A vanadium interstitial in α-alumina (R-3c) (in the energetically most favorable arrangement on its migration route) was studied in DFT (PBEsol) (remark: the supercell may bias an open shell's anisotropy; not checked against measurements), where its lowest principal value of the elastic dipole (positive if it expands the crystal) (charge +2, Fermi level at the valence band top) equals 11.0 eV, its middle principal value of the elastic dipole (positive if it expands the crystal) (charge +2, Fermi level at the valence band top) equals 11.0 eV and its highest principal value of the elastic dipole (positive if it expands the crystal) (charge +2, Fermi level at the valence band top) equals 38.0 eV.
The Ba_Hf–S_O center in monoclinic hafnium oxide (minimum-energy configuration at every charge state) was studied in DD-r²SCAN (remark: not checked against measurements), where its lowest principal value of the elastic dipole (positive if it expands the crystal) (charge 0) equals 15.2 eV, its middle principal value of the elastic dipole (positive if it expands the crystal) (charge 0) equals 32.2 eV and its highest principal value of the elastic dipole (positive if it expands the crystal) (charge 0) equals 42.4 eV.